Calculated properties

Si (Fd-3m), S_i at the core of the undissociated 60° dislocation, Burgers vector 1/2⟨110⟩, line along ⟨110⟩, glide plane (111), core structure: glide set, with a 5/7 ring and its core atoms paired along the line, one defect per 15.4 Å of line / r²SCAN / nearest-neighbor distance of S at the dislocation core, charge state 0 2.16 Å / Loewdin partial charge of the sulfur atom at the dislocation core, for overall defect charge 0 -0.28 e / core-centre distance of the minimum-energy site, charge 0 3.1 Å / excess Voronoi cell volume in the defect-free core at its preferred segregation site (charge state 0) -1.1 %
AlSb (F-43m), substitutional S on the Sb site at the Sb-core 30° Shockley partial, Burgers vector 1/6⟨112⟩, line along ⟨110⟩, glide plane (111), core structure: glide set, with its core atoms paired along the line, one defect per 17.5 Å of line / r²SCAN / nearest-neighbour distance of S in the bulk, charge state +1 2.53 Å / Löwdin charge of S in the bulk, charge state +1 -0.25 e
GaAs (F-43m), S_As at the Ga core of the vacancy-type Frank partial, Burgers vector 1/3⟨111⟩, line along ⟨110⟩, fault plane (111), lowest core structure found, one defect per 16.0 Å of line / r²SCAN / nearest-neighbour distance of S in the bulk, charge state +1 2.49 Å / Löwdin charge of S in the bulk, charge state +1 -0.10 e